Within DFT (r2SCAN), V₂NbAs₃ (P6̄m2) is found to have a formation enthalpy of -0.7 eV/atom.